With SOGGA, we obtain for Ta4Mo2C5 (space group C2) a density of states within about 0.4 eV of the Fermi level of 0.387 states/eV per atom.

Calculations on ordered Pt3Ge1.5Si0.5(010) (space group Amm2) (t_film = 3.5 Å) with GGA-PBEsol yield a surface energy of 1.00 J/m2.